* amorphous Ga-Zn mixed oxide with a molar Ga-to-Zn ratio of 5:1, Ga atom (neighbours O at 1.82, 1.84 and 1.86 Å; nearest metal Ga at 2.77 Å; 1.89 Å from the defect) at an O vacancy (charge +1; the missing O was bonded to 2 Ga and 1 Zn; nearest metals Ga at 1.9 Å, Ga at 1.9 Å, Zn at 2.6 Å, Ga at 3.1 Å and Ga at 3.3 Å): HSE06 on r²SCAN geometries (remark: not checked against measurements; a learned potential made the glass; this method's Ga and In couplings were 30 to 70% too small in two measured radicals; the isotropic part lacks core polarization; this form is never the stable one in HSE06) isotropic hyperfine coupling a_iso of gallium-69 776 MHz, principal hyperfine parameter Aii(⁶⁹Ga), smallest by absolute value 715 MHz, intermediate-magnitude ⁶⁹Ga A-tensor principal component 720 MHz, largest-magnitude ⁶⁹Ga A-tensor principal component 892 MHz
* amorphous Ga-Zn mixed oxide with a molar Ga-to-Zn ratio of 1:1, Ga atom (neighbours O at 1.81, 1.81, 1.86 and 1.92 Å; nearest metal Zn at 2.95 Å; 4.54 Å from the defect) at an O vacancy (charge +1; the missing O was bonded to 2 Ga and 1 Zn; nearest metals Ga at 1.7 Å, Ga at 1.9 Å, Zn at 2.6 Å, Zn at 2.8 Å and Ga at 3.3 Å): HSE06 on r²SCAN geometries (remark: not checked against measurements; a learned potential made the glass; it may ionize in a larger cell; this method's Ga and In couplings were 30 to 70% too small in two measured radicals; the isotropic part lacks core polarization; this form is never the stable one in HSE06) isotropic hyperfine coupling a_iso of gallium-69 83.0 MHz, principal hyperfine parameter Aii(⁶⁹Ga), smallest by absolute value 79.0 MHz, intermediate-magnitude ⁶⁹Ga A-tensor principal component 80.0 MHz, largest-magnitude ⁶⁹Ga A-tensor principal component 91.0 MHz
* Ga2O3 with an amorphous structure, Ga atom (neighbours O at 1.80, 1.89, 1.90 and 1.91 Å; nearest metal Ga at 2.89 Å; 2.92 Å from the defect) at interstitial H (charge 0; as unbonded H; nearest metals Ga at 2.6 Å, Ga at 2.9 Å, Ga at 2.9 Å, Ga at 2.9 Å and Ga at 3.0 Å): HSE06 on r²SCAN geometries (remark: a learned potential made the glass; the structure isn't a minimum in HSE06; this method's Ga and In couplings were 30 to 70% too small in two measured radicals; the isotropic part lacks core polarization; this form is never the stable one in HSE06) isotropic hyperfine coupling a_iso of gallium-69 -14.8 MHz, principal hyperfine parameter Aii(⁶⁹Ga), smallest by absolute value -14.1 MHz, intermediate-magnitude ⁶⁹Ga A-tensor principal component -15.0 MHz, largest-magnitude ⁶⁹Ga A-tensor principal component -15.3 MHz
* amorphous In-Ga-Zn-O (In:Ga:Zn = 1:4:1), Ga atom (neighbours O at 1.82, 1.87 and 1.91 Å; nearest metal Zn at 2.61 Å; 3.89 Å from the defect) with the most spin in its sphere at an O vacancy holding one H (charge 0; as H on metal; the missing O was bonded to 1 In, 1 Ga and 2 Zn; nearest metals Zn at 1.7 Å, Zn at 1.9 Å, Ga at 2.2 Å, In at 2.4 Å and Ga at 3.5 Å): r2SCAN (remark: not checked against measurements; a learned potential made the glass; this method's Ga and In couplings were 30 to 70% too small in two measured radicals; the isotropic part lacks core polarization; this form is never the stable one in HSE06) isotropic hyperfine coupling a_iso of gallium-69 1718 MHz, principal hyperfine parameter Aii(⁶⁹Ga), smallest by absolute value 1649 MHz, intermediate-magnitude ⁶⁹Ga A-tensor principal component 1652 MHz, largest-magnitude ⁶⁹Ga A-tensor principal component 1853 MHz
* amorphous In-Ga-Zn oxide (In:Ga:Zn = 2:3:1), Ga atom (neighbours O at 1.88, 1.89 and 1.90 Å; nearest metal Ga at 3.02 Å; 2.08 Å from the defect) with the most spin in its sphere at an O vacancy holding two H (charge +1; as H2; the missing O was bonded to 1 In, 2 Ga and 1 Zn; nearest metals Ga at 2.1 Å, Ga at 2.3 Å, In at 2.4 Å, Zn at 2.8 Å and Ga at 3.4 Å): r2SCAN (remark: not checked against measurements; a learned potential made the glass; this method's Ga and In couplings were 30 to 70% too small in two measured radicals; the isotropic part lacks core polarization; this form is never the stable one in HSE06) isotropic hyperfine coupling a_iso of gallium-69 2420 MHz, principal hyperfine parameter Aii(⁶⁹Ga), smallest by absolute value 2353 MHz, intermediate-magnitude ⁶⁹Ga A-tensor principal component 2354 MHz, largest-magnitude ⁶⁹Ga A-tensor principal component 2553 MHz
* low-density amorphous structure of InGaZnO4 at 4.75 grams per cubic centimetre, Ga atom (neighbours O at 1.80, 1.85, 1.91 and 1.92 Å; nearest metal Zn at 2.81 Å; 4.33 Å from the defect) at an O vacancy (charge +1; the missing O was bonded to 3 In; nearest metals In at 2.0 Å, In at 2.3 Å, In at 2.4 Å, Ga at 3.3 Å and Ga at 3.7 Å): HSE06 on r²SCAN geometries (remark: not checked against measurements; a learned potential made the glass; this method's Ga and In couplings were 30 to 70% too small in two measured radicals; the isotropic part lacks core polarization; this form is never the stable one in HSE06) isotropic hyperfine coupling a_iso of gallium-69 89.0 MHz, principal hyperfine parameter Aii(⁶⁹Ga), smallest by absolute value 82.0 MHz, intermediate-magnitude ⁶⁹Ga A-tensor principal component 82.0 MHz, largest-magnitude ⁶⁹Ga A-tensor principal component 101 MHz
* amorphous In-Ga oxide (In:Ga = 1:5), Ga atom (neighbours O at 1.82, 1.86 and 1.95 Å; nearest metal Ga at 2.79 Å; 1.83 Å from the defect) with the most spin in its sphere at an O vacancy (charge +1; the missing O was bonded to 3 Ga; nearest metals Ga at 1.8 Å, Ga at 2.2 Å, Ga at 2.2 Å, Ga at 2.7 Å and Ga at 3.4 Å): HSE06 on r²SCAN geometries (remark: not checked against measurements; a learned potential made the glass; this method's Ga and In couplings were 30 to 70% too small in two measured radicals; the isotropic part lacks core polarization; this form is never the stable one in HSE06) isotropic hyperfine coupling a_iso of gallium-69 3226 MHz, principal hyperfine parameter Aii(⁶⁹Ga), smallest by absolute value 3148 MHz, intermediate-magnitude ⁶⁹Ga A-tensor principal component 3151 MHz, largest-magnitude ⁶⁹Ga A-tensor principal component 3378 MHz
* amorphous In-Ga-Zn-O (In:Ga:Zn = 1:2:1), Ga atom (neighbours O at 1.94, 1.96, 2.00, 2.03, 2.07 and 2.12 Å; nearest metal Zn at 2.99 Å; 3.47 Å from the defect) at interstitial H (charge 0; as H on metal; nearest metals Zn at 1.7 Å, Zn at 2.6 Å, Ga at 2.9 Å, Ga at 3.2 Å and Zn at 3.3 Å): HSE06 on r²SCAN geometries (remark: a learned potential made the glass; the structure isn't a minimum in HSE06; this method's Ga and In couplings were 30 to 70% too small in two measured radicals; the isotropic part lacks core polarization; this form is never the stable one in HSE06) isotropic hyperfine coupling a_iso of gallium-69 -24.6 MHz, principal hyperfine parameter Aii(⁶⁹Ga), smallest by absolute value -22.7 MHz, intermediate-magnitude ⁶⁹Ga A-tensor principal component -25.3 MHz, largest-magnitude ⁶⁹Ga A-tensor principal component -25.8 MHz
* amorphous In-Ga-Zn-O (In:Ga:Zn = 1:3:6), metal with the most spin at an O vacancy holding one H (charge 0; with one electron trapped on metals): LAK on r²SCAN geometries (remark: not checked against measurements; a learned potential made the glass; the isotropic part lacks core polarization; such forms are almost never the stable ones; some sites may ionize in a larger cell) isotropic ⁶⁹Ga hyperfine coupling (mean over 9 sites where that is Ga) 1869 MHz, isotropic ⁶⁹Ga hyperfine coupling (lowest of 9 sites where that is Ga) 1037 MHz, isotropic ⁶⁹Ga hyperfine coupling (highest of 9 sites where that is Ga) 2738 MHz, scatter (1σ) of the isotropic ⁶⁹Ga hyperfine coupling (over 9 sites where that is Ga) 721 MHz
* amorphous Ga-Zn mixed oxide with a molar Ga-to-Zn ratio of 2:1, Ga atom (neighbours O at 1.80, 1.81, 1.87 and 1.95 Å; nearest metal Ga at 3.10 Å; 3.39 Å from the defect) at interstitial H (charge 0; as H on metal; nearest metals Zn at 1.7 Å, Zn at 2.8 Å, Ga at 3.2 Å, Ga at 3.3 Å and Ga at 3.4 Å): r2SCAN (remark: a learned potential made the glass; this method's Ga and In couplings were 30 to 70% too small in two measured radicals; the isotropic part lacks core polarization; this form is never the stable one in HSE06) isotropic hyperfine coupling a_iso of gallium-69 -9.8 MHz, principal hyperfine parameter Aii(⁶⁹Ga), smallest by absolute value -8.9 MHz, intermediate-magnitude ⁶⁹Ga A-tensor principal component -10.2 MHz, largest-magnitude ⁶⁹Ga A-tensor principal component -10.3 MHz
* amorphous In-Ga-Zn-O (In:Ga:Zn = 3:1:2), Ga atom (neighbours O at 1.84, 1.85, 1.86 and 2.03 Å; nearest metal Ga at 2.82 Å; 1.96 Å from the defect) at an O vacancy holding one H (charge 0; as H on metal; the missing O was bonded to 2 In, 1 Ga and 1 Zn; nearest metals Zn at 1.9 Å, Ga at 2.0 Å, In at 2.1 Å, In at 2.2 Å and Ga at 3.7 Å): LAK on r²SCAN geometries (remark: not checked against measurements; a learned potential made the glass; it may ionize in a larger cell; the isotropic part lacks core polarization; this form is never the stable one in HSE06) isotropic hyperfine coupling a_iso of gallium-69 111 MHz, principal hyperfine parameter Aii(⁶⁹Ga), smallest by absolute value 98.0 MHz, intermediate-magnitude ⁶⁹Ga A-tensor principal component 100 MHz, largest-magnitude ⁶⁹Ga A-tensor principal component 134 MHz
* amorphous In-Ga-Zn oxide (In:Ga:Zn = 2:1:1), Ga atom (neighbours O at 1.78, 1.80 and 1.85 Å; nearest metal In at 3.04 Å; 2.18 Å from the defect) at an O vacancy (charge +1; the missing O was bonded to 3 In and 1 Ga; nearest metals In at 1.9 Å, Ga at 2.2 Å, In at 2.7 Å, In at 3.4 Å and In at 3.6 Å): HSE06 on r²SCAN geometries (remark: not checked against measurements; a learned potential made the glass; this method's Ga and In couplings were 30 to 70% too small in two measured radicals; the isotropic part lacks core polarization; this form is never the stable one in HSE06) isotropic hyperfine coupling a_iso of gallium-69 553 MHz, principal hyperfine parameter Aii(⁶⁹Ga), smallest by absolute value 510 MHz, intermediate-magnitude ⁶⁹Ga A-tensor principal component 510 MHz, largest-magnitude ⁶⁹Ga A-tensor principal component 640 MHz
* amorphous Ga-Zn oxide (Ga:Zn = 1:5), Ga atom (neighbours O at 1.84, 1.85 and 1.87 Å; nearest metal Zn at 2.91 Å; 1.74 Å from the defect) with the most spin in its sphere at an O vacancy (charge +1; the missing O was bonded to 1 Ga and 3 Zn; nearest metals Ga at 1.7 Å, Zn at 1.9 Å, Zn at 2.5 Å, Zn at 2.7 Å and Ga at 3.2 Å): HSE06 on r²SCAN geometries (remark: not checked against measurements; a learned potential made the glass; this method's Ga and In couplings were 30 to 70% too small in two measured radicals; the isotropic part lacks core polarization; this form is never the stable one in HSE06) isotropic hyperfine coupling a_iso of gallium-69 2111 MHz, principal hyperfine parameter Aii(⁶⁹Ga), smallest by absolute value 2037 MHz, intermediate-magnitude ⁶⁹Ga A-tensor principal component 2038 MHz, largest-magnitude ⁶⁹Ga A-tensor principal component 2258 MHz
* amorphous Ga-Zn mixed oxide with a molar Ga-to-Zn ratio of 1:2, Ga atom (neighbours O at 1.84, 1.85, 1.88 and 1.95 Å; nearest metal Zn at 2.81 Å; 2.1 Å from the defect) at an O vacancy holding one H (charge 0; as H on metal; the missing O was bonded to 3 Ga; nearest metals Ga at 1.7 Å, Ga at 1.9 Å, Ga at 2.1 Å, Zn at 2.6 Å and Zn at 3.4 Å): LAK on r²SCAN geometries (remark: not checked against measurements; a learned potential made the glass; it may ionize in a larger cell; the isotropic part lacks core polarization; this form is never the stable one in HSE06) isotropic hyperfine coupling a_iso of gallium-69 175 MHz, principal hyperfine parameter Aii(⁶⁹Ga), smallest by absolute value 159 MHz, intermediate-magnitude ⁶⁹Ga A-tensor principal component 160 MHz, largest-magnitude ⁶⁹Ga A-tensor principal component 205 MHz
* amorphous In-Ga-Zn oxide (In:Ga:Zn = 4:2:3), metal with the most spin at an O vacancy (charge +1): HSE06 on r²SCAN geometries (remark: not checked against measurements; a learned potential made the glass; this method's Ga and In couplings were 30 to 70% too small in two measured radicals; the isotropic part lacks core polarization; such forms are almost never the stable ones; some sites may ionize in a larger cell) isotropic ⁶⁹Ga hyperfine coupling (mean over 8 sites where that is Ga) 1781 MHz, isotropic ⁶⁹Ga hyperfine coupling (lowest of 8 sites where that is Ga) 564 MHz, isotropic ⁶⁹Ga hyperfine coupling (highest of 8 sites where that is Ga) 2910 MHz, scatter (1σ) of the isotropic ⁶⁹Ga hyperfine coupling (over 8 sites where that is Ga) 786 MHz
* amorphous In-Ga-Zn-O (In:Ga:Zn = 1:3:2), Ga atom (neighbours O at 1.79, 1.82, 1.85 and 1.89 Å; nearest metal Ga at 3.08 Å; 3.15 Å from the defect) at interstitial H (charge 0; as H on metal; nearest metals Zn at 1.8 Å, Ga at 2.4 Å, Ga at 2.6 Å, Ga at 3.1 Å and Ga at 3.3 Å): HSE06 on r²SCAN geometries (remark: a learned potential made the glass; this method's Ga and In couplings were 30 to 70% too small in two measured radicals; the isotropic part lacks core polarization; this form is never the stable one in HSE06) isotropic hyperfine coupling a_iso of gallium-69 -20.1 MHz, principal hyperfine parameter Aii(⁶⁹Ga), smallest by absolute value -18.8 MHz, intermediate-magnitude ⁶⁹Ga A-tensor principal component -20.3 MHz, largest-magnitude ⁶⁹Ga A-tensor principal component -21.1 MHz